DFT results

- InGaZnO$_{4}$ in #10, substitutional Mn impurity at the Ga site, Ga and Zn ordered in rows, charge +2, spin 1, about Cs symmetry, nucleus: Zn with 4 O at 1.95 to 2.12 Å, 3.38 Å from the atom with the most spin, mean of 2 alike: r2SCAN on HSE06 geometries ⁶⁷Zn quadrupolar coupling constant C$_{Q}$ 27.6 MHz, Voronoi spin population of the atom -0.004 electrons
- ZnO, oxygen divacancy, charge +1, spin 1/2, about C1 symmetry, nucleus: Zn with 3 O at 1.93 Å, 3.3 Å from the atom with the most spin: DFT-HSE06 (remark: this charge is never the stable one) ⁶⁷Zn quadrupolar coupling constant C$_{Q}$ 44.8 MHz, EFG asymmetry parameter η 0.02, Voronoi spin population of the atom 0.161 electrons, l = 0 projected spin population in the atom's PAW sphere 0.016 electrons, site-projected net spin of p character (PAW sphere) 0.025 electrons, d-orbital spin population in the atom's PAW sphere 0.007 electrons